Calculated properties

- the gas-phase protolysis Hf(OH)3I + H2O → Hf(OH)4 + HI: ωB97M-V//ωB97X-D3(BJ) (remark: this method missed its lab check on transition metals' reaction enthalpies) reaction enthalpy at 298 K 24.2 kJ/mol, Gibbs energy of reaction at 100 °C and 1 bar 20.0 kJ/mol, Gibbs energy of reaction at 200 °C and 1 bar 18.9 kJ/mol, Gibbs energy of reaction at 300 °C and 1 bar 17.7 kJ/mol, Gibbs energy of reaction at 400 °C and 1 bar 16.3 kJ/mol
- reaction of GeH₄ with CH₃CH₂OH to form GeH₃OCH₂CH₃ and H₂ in the gas phase: PBE0-D3(BJ)//ωB97X-D3(BJ) reaction enthalpy at 298 K -7.4 kJ/mol
- gas-phase abstraction Sc(Me-amd)Cp2 + OH → Sc(CH3NC(CH2)NCH3)Cp2 + H2O, Me-amd: N,N'-dimethylacetamidinate: PBE0-D3(BJ)//ωB97X-D3(BJ) (remark: the same calculation in ωB97M-V missed its lab check on transition metals' reaction enthalpies) reaction enthalpy at 298 K -90.2 kJ/mol
- metathesis reaction MoH(O)₂Br + AlH₃ → MoH₂(O)₂ + AlH₂Br in the gas phase: PW6B95-D3(BJ)//ωB97X-D3(BJ) (remark: not checked against measurements) reaction enthalpy at 298 K -5.0 kJ/mol
- formation of RuO₃(OH)(SH) from RuO₄ and H₂S via gas-phase addition: PBE0-D3(BJ)//ωB97X-D3(BJ) (remark: not checked against measurements; a species has a lower, rearranged form; a ground state's spin is unsure) reaction enthalpy at 298 K 47.7 kJ/mol
- gas-phase protolysis Ta((CH3)3CN)(N(CH3)2)3 + (CH3)2NNH2 → Ta(CH3N(CH3)NH)((CH3)3CN)(N(CH3)2)2 + HN(CH3)2: PBE0-D3(BJ)//ωB97X-D3(BJ) (remark: the same calculation in ωB97M-V missed its lab check on transition metals' reaction enthalpies) reaction enthalpy at 298 K -31.6 kJ/mol
- reaction of AlH(CH₃)₂ with PH₃ to form AlH(CH₃)(PH₂) and CH₄ in the gas phase: r2SCAN-D4//ωB97X-D3(BJ) reaction enthalpy at 298 K -53.8 kJ/mol
- gas-phase abstraction MoH2(EtCp)2 + OH → MoH(EtCp)2 + H2O: PW6B95-D3(BJ)//ωB97X-D3(BJ) (remark: the same calculation in ωB97M-V missed its lab check on transition metals' reaction enthalpies) reaction enthalpy at 298 K -208.5 kJ/mol